First-principles data

We ran r2SCAN on hexagonal Mg2AgAl (P6_3/mmc, no. 194) and found that its formation energy per atom is -0.08 eV atom⁻¹.
When rhombohedral PdPtH6 (R-3, no. 148) is calculated with rSCAN (remark: doubtful: it includes the strain energy of another functional's geometry), the formation energy per atom is 0.06 eV atom⁻¹.